First-principles data

Compound; Symmetry; Case; Theory; Remark; Result
MoSTe; Pnma; P_{S}, 1 in 8; r2SCAN+D3(BJ); -; "a 13.76 Å; lattice parameter b 3.361 Å; unit-cell edge length c 5.744 Å; ⟨d⟩ from the doped site to its 3 NNs 2.382 Å; relative variation of the volume per atom -0.199 %"
La₂Rh; R3̄m; -; hybrid DFT (HSE06); doubtful: it includes the strain energy of another functional's geometry; ΔH_f -0.69 eV per atom
Fe₄Pt₅; I4/mmm; -; DFT (r2SCAN); -; cell volume per atom 14.2 Å3/atom
ordered Hf₀.₅Ti₀.₅SiO₄; C222; V_{O}⁰ (site 2 of 3), 48-atom cell, from the pure elements; DFT (PBEsol); doubtful: the cell isn't fully relaxed; energy of formation 5.75 eV
KPb₂C₂O₆F; P6₃/mmc; sheet, 2 layers; rVV10; -; electron affinity χ 2.44 eV
(110) Y₂FeIrGa₄ surface; Amm2; 8.9 Å film; DFT (r2SCAN); not the ground state; specific surface energy 1.67 J/m2
La₃SnSb₂; Immm; -; DFT (LDA); -; average DOS within approximately ±0.2 eV of the Fermi level 0.606 states/eV per atom
gamma-palladium(II) chloride; P2₁/c; sheet, 4 layers; mTASK; -; electron affinity χ 5.49 eV
Pb3SnSe2Te2; Cm; (010) surface, 11.0 Å film; HISS; -; E_vac − E_VBM 4.89 eV
ordered Sr₀.₇₅Ca₀.₂₅Al₂; Cm; -; DFT (LDA); -; average DOS within approximately ±0.4 eV of the Fermi level 0.510 states/eV per atom
(110) WMn₂Al surface; Fm3̄m; 6.2 Å film; DFT (LDA); -; E_vac − E_F 4.81 eV
(110) CaZnIn₄ surface; Cmcm; 4.3 Å film; HISS; doubtful; E_vac − E_F 4.06 eV